The band of the torsion of OH bonded to Si (one mode per cell) at the reacting site before the step O-H* + Hf(NEtMe)4 → O-Hf(NEtMe)3* + HNEtMe on a-SiO₂ (4.1 OH/nm²) (A_cell = 1.5 nm²) was studied in PBEsol (remark: not checked against measurements; one small patch, and a learned potential made the glass; less sure, as it couples to atoms that were held), where its surface-normal component of the infrared intensity per cell equals 9.4 km/mol.